First-principles data

pristine p(2×2)-reconstructed Si(100) with buckled dimers, S atom (in C2H5S; bonded to C, and to Si of the surface) of reacted EtSH (split into C2H5S (on Si) and H (on Si)), adsorption density 0.85 nm⁻²
functional: r2SCAN+rVV10
remark: other products may be lower
S-C bond distance: 1.84 Å
length of the S-Si bond to the substrate: 2.14 Å
vertical position with respect to the top non-H surface atom prior to adsorption: 1.6 Å